[HLE17] CsSmGeSe4 (P212121), structure relaxed with r2SCAN+rVV10 (remark: 4f levels left out): calculated energy band gap = 2.1 eV [experiment: band gap 2.2 eV (orthorhombic)]
[HSE06] demicheleite-(I) (BiSI) (Pnma), structure relaxed with r2SCAN+rVV10: calculated energy band gap = 2.5 eV [experiment: optical gap 1.58 eV (light polarised E perpendicular to c)]
[optB86b-vdW] alpha-Zn3P2 (P42/nmc): calculated energy band gap = 0.3 eV [experiment: band gap 1.5 eV (tetragonal, direct)]
[r2SCANh] NaBaP3O9 (P212121), r2SCAN-optimized structure: calculated energy band gap = 7.2 eV
[optB88-vdW] Magnéli phase V5O9 (P-1): calculated energy band gap = 0.0 eV [experiment: band gap 0.2 eV]
[HSE06 with spin-orbit coupling] chalcopyrite CuGaSe2 (I-42d), r2SCAN-optimized structure: calculated energy band gap = 1.3 eV [experiment: band gap 1.68 eV (bulk)]
[r2SCAN+rVV10] 1T-ZrSe2: calculated energy band gap = 0.6 eV [experiment: band gap 1.1 eV (1T)]
[PBE0] CdCl2-type NiCl2: calculated energy band gap = 5.0 eV [experiment: band gap 4.7 eV]